cobalt palladium nickel silicide CoPdNi2Si4 [Pm], biaxial ε∥ = +3%, (001) plane by r²SCAN → longest distance from Si to its first shell of neighbours 2.863 Å, strain normal to the (001) plane -2.588 %
Mg2PbSeTe2 [P3m1], pressurized to 2 GPa by HSE06 → calculated smallest direct gap 1.562 eV
intermetallic Sc4Co [I4/m] by PET-OMat-S (machine-learned potential) (remark: without LO-TO splitting) → highest zone-center phonon 236 cm⁻¹
intermetallic HfZrFe7 [Cm] by GGA-PBEsol → calculated band gap 0.00 eV
Pb2MoWO8 [I-4] by HSE06+BSE → binding energy of the lowest direct exciton 0.589 eV, energy of the lowest bright exciton 3.687 eV, refractive index at 589 nm with excitons 2.450
C18H12Br4 [P-1], pressurized to 4 GPa by HSE06+D3(BJ) → volume 10.3 Å³ per atom
C20H18 [C2], +3.6% biaxial strain in the (001) plane, other dimensions held by HLE16 → electron effective mass 5.33 electron masses
SbGaO3 [Pm-3m] by HSE06 → volume 11.1 Å³ per atom